1. rutile stannic oxide, mercury-on-tin substitution (Hg_Sn), μ_tot(q = +1) = 1 μB, μ_tot(q = 0) = 2 μB: HISS (remark: such values missed their lab check) vertical PL energy, conduction band electron captured by the defect at q = +1 1.98 eV, vertical absorption energy for exciting an electron from the defect at charge 0 to the conduction band 4.02 eV, vertical photoionisation energy for hole release from charge state +1 2.07 eV
2. anatase titania, chromium-on-titanium substitution (Cr_Ti), μ_tot(q = +2) = 2 μB, μ_tot(q = +1) = 1 μB: r2SCAN meta-GGA (remark: the same atoms are lower as another defect; the spin is unsure; such energies were too low in their lab check) vertical PL energy, conduction band electron captured by the defect at q = +2 1.44 eV
3. aluminium nitride, vacancy-silicon pair (v_Al–Si_Al), μ_tot(q = 0) = 2 μB, μ_tot(q = -1) = 1 μB: r2SCAN meta-GGA (remark: such energies were too low in their lab check) vertical PL energy, conduction band electron captured by the defect at q = 0 2.86 eV, vertical absorption energy for exciting an electron from the defect at charge -1 to the conduction band 3.90 eV, vertical emission energy for radiative hole capture at charge state -1 1.00 eV, vertical photoionisation energy for hole release from charge state 0 2.05 eV
4. 4H-carborundum, scandium-oxygen pair (Sc_Si–O_C), C_h–Si_k site pair, total magnetization 1 μ_B (q = 0) and 0 μ_B (q = -1): DD-r²SCAN (remark: such values missed their lab check) vertical PL energy, conduction band electron captured by the defect at q = 0 0.13 eV, vertical absorption energy for exciting an electron from the defect at charge -1 to the conduction band 1.35 eV, vertical emission energy for radiative hole capture at charge state -1 2.15 eV, vertical photoionisation energy for hole release from charge state 0 3.37 eV
5. ordered Hf0.5Zr0.5O2 [Pc], missing hafnium atom (v_Hf), μ_tot(q = -3) = 1 μB, μ_tot(q = -4) = 0 μB: HISS (remark: one charge is never the lowest (negative U); such values missed their lab check) vertical PL energy, conduction band electron captured by the defect at q = -3 2.33 eV, vertical absorption energy for exciting an electron from the defect at charge -4 to the conduction band 5.90 eV
6. alpha-quartz silicon dioxide [P3221], vacancy-carbon pair (v_O–C_O), M_tot = 1 μ_B at q = +3, M_tot = 0 μ_B at q = +2, metastable state at q = +2: DD-r²SCAN (remark: one charge is never the lowest (negative U); a lower electronic state was found; the pair isn't bound at some charges; an unsure charge correction; such values missed their lab check) vertical PL energy, conduction band electron captured by the defect at q = +3 4.34 eV, vertical absorption energy for exciting an electron from the defect at charge +2 to the conduction band 9.12 eV, vertical emission energy for radiative hole capture at charge state +2 1.46 eV, vertical photoionisation energy for hole release from charge state +3 6.24 eV
7. beta-Ga2O3 [C2/m], Li on Ga's site next to interstitial H, on the Ga site with 4 O neighbours at a mean 1.84 Å, net spin 2 μB at charge +1 and 1 μB at charge 0: HSE06 hybrid DFT (remark: such energies were too low in their lab check) vertical PL energy, conduction band electron captured by the defect at q = +1 1.89 eV
8. wurtzite GaN [P63mc], O on N's site next to a vacancy of N, net spin 1 μB at charge +1 and 0 μB at charge 0: HISS (remark: such values missed their lab check) vertical PL energy, conduction band electron captured by the defect at q = +1 0.20 eV, vertical absorption energy for exciting an electron from the defect at charge 0 to the conduction band 1.91 eV, vertical emission energy for radiative hole capture at charge state 0 2.15 eV, vertical photoionisation energy for hole release from charge state +1 3.86 eV
9. monoclinic hafnium dioxide [P21/c], tantalum-tin pair (Ta_Hf–Sn_Hf), M_tot = 0 μ_B at q = +1, M_tot = 1 μ_B at q = 0, metastable state at q = 0: r2SCAN meta-GGA (remark: one charge is never the lowest (negative U); the host also self-traps holes; such energies were too low in their lab check) vertical emission energy for radiative hole capture at charge state 0 2.62 eV, vertical photoionisation energy for hole release from charge state +1 4.47 eV
10. beta-trisilicon tetranitride, technetium-on-silicon substitution (Tc_Si), μ_tot(q = +2) = 1 μB, μ_tot(q = +1) = 2 μB: HSE06 hybrid DFT (remark: such energies were too low in their lab check) vertical PL energy, conduction band electron captured by the defect at q = +2 4.81 eV, vertical photoionisation energy for hole release from charge state +2 0.96 eV
11. bixbyite yttrium(III) oxide, zinc-on-yttrium substitution (Zn_Y), Y site with O coordination number 6 and average bond distance 2.28 Å, supercell moment 1 μB for charge 0, 0 μB for charge -1: r2SCAN meta-GGA (remark: the same atoms are lower as another defect; such energies were too low in their lab check) vertical PL energy, conduction band electron captured by the defect at q = 0 3.33 eV
12. monoclinic zirconium oxide, arsenic-on-oxygen substitution (As_O), O site surrounded by 4 Zr atoms averaging 2.21 Å away, m_tot(q = +3) = 0 μB, m_tot(q = +2) = 1 μB, q = +2 not in its ground-state configuration: HSE06 hybrid DFT (remark: it has rearranged away from the named sites; one charge is never the lowest (negative U); the host also self-traps holes; such energies were too low in their lab check) vertical emission energy for radiative hole capture at charge state +2 3.53 eV
13. cadmium(II) telluride, palladium-on-cadmium substitution (Pd_Cd), μ_tot(q = 0) = 2 μB, μ_tot(q = -1) = 1 μB: r2SCAN meta-GGA (remark: such energies were too low in their lab check) vertical PL energy, conduction band electron captured by the defect at q = 0 0.35 eV, vertical absorption energy for exciting an electron from the defect at charge -1 to the conduction band 0.67 eV, vertical emission energy for radiative hole capture at charge state -1 0.50 eV, vertical photoionisation energy for hole release from charge state 0 0.82 eV
14. bixbyite In2O3 [Ia-3], N on O's site next to a vacancy of In, on the In site with 6 O neighbours at a mean 2.19 Å, net spin 0 μB at charge +2 and 1 μB at charge +1: HISS (remark: it has rearranged away from the named sites; one charge is never the lowest (negative U); the host also self-traps holes; such values missed their lab check) vertical emission energy for radiative hole capture at charge state +1 1.15 eV
15. hexagonal germanium oxide, yttrium-on-germanium substitution (Y_Ge), μ_tot(q = +1) = 2 μB, μ_tot(q = 0) = 1 μB: DD-r²SCAN (remark: it has rearranged away from the named sites; the same atoms are lower as another defect; the spin is unsure; such values missed their lab check) vertical PL energy, conduction band electron captured by the defect at q = +1 3.33 eV, vertical absorption energy for exciting an electron from the defect at charge 0 to the conduction band 6.88 eV, vertical emission energy for radiative hole capture at charge state 0 0.94 eV, vertical photoionisation energy for hole release from charge state +1 4.50 eV
16. diamond cubic Si [Fd-3m], In on Si's site next to interstitial Ni, net spin 1 μB at charge 0 and 0 μB at charge -1, in a metastable form at charge -1: HISS (remark: such values missed their lab check) vertical PL energy, conduction band electron captured by the defect at q = 0 0.27 eV, vertical absorption energy for exciting an electron from the defect at charge -1 to the conduction band 0.49 eV, vertical emission energy for radiative hole capture at charge state -1 0.93 eV, vertical photoionisation energy for hole release from charge state 0 1.15 eV
17. tetragonal SrTiO3 [I4/mcm], Cr on Ti's site, net spin 2 μB at charge 0 and 3 μB at charge -1: HISS (remark: depends on the cell's size; may include a distortion of the host itself; such values missed their lab check) vertical PL energy, conduction band electron captured by the defect at q = 0 1.33 eV, vertical absorption energy for exciting an electron from the defect at charge -1 to the conduction band 3.84 eV, vertical emission energy for radiative hole capture at charge state -1 0.22 eV, vertical photoionisation energy for hole release from charge state 0 2.72 eV
18. gallium(III) arsenide, vacancy-arsenic pair (v_Ga–As_Ga), μ_tot(q = +1) = 2 μB, μ_tot(q = 0) = 1 μB: DD-r²SCAN (remark: the same atoms are lower as another defect; the spin is unsure; such values missed their lab check) vertical PL energy, conduction band electron captured by the defect at q = +1 1.06 eV, vertical photoionisation energy for hole release from charge state +1 0.29 eV
19. α-aluminium oxide, nitrogen interstitial defect (N_i), μ_tot(q = +2) = 1 μB, μ_tot(q = +1) = 2 μB: HISS (remark: the same atoms are lower as another defect; a lower electronic state was found; such values missed their lab check) vertical PL energy, conduction band electron captured by the defect at q = +2 0.55 eV, vertical photoionisation energy for hole release from charge state +2 8.90 eV